Calculated properties

r²SCAN predicts that a (0 1 0)-oriented orthorhombic BaSrGe2 surface (Pmc2_1, No. 26) (6.3 Å slab) has an average distance from each atom to its closest neighbor of 2.853 angstrom, a distance between the top and bottom atomic planes of the slab of 4.962 angstrom and a shortest interatomic distance d_min of 2.612 angstrom.
r²SCAN predicts that a (10-10)-oriented rhombohedral Sc2Au4ZnGa surface (R-3m, No. 166) (6.6 Å slab) has an average distance from each atom to its closest neighbor of 2.682 angstrom, a distance between the top and bottom atomic planes of the slab of 5.569 angstrom and a shortest interatomic distance d_min of 2.595 angstrom.
GGA-PBEsol predicts that a (10-10)-cut slab of SrMgAg2Ga2 (~12 Å thick, outermost Ag replaced by Hg) has an average distance from each atom to its closest neighbor of 2.778 angstrom, a z_max − z_min of the atomic positions of 10.74 angstrom and a distance from a substituted site to the nearest host atom in the film of 2.687 angstrom.
r²SCAN gives a (0 1 0)-oriented monoclinic Nb3WMo2 surface (Cm, No. 8) (6.4 Å slab) an average distance from each atom to its closest neighbor of 2.605 angstrom, a distance between the top and bottom atomic planes of the slab of 4.899 angstrom and a shortest interatomic distance d_min of 2.484 angstrom.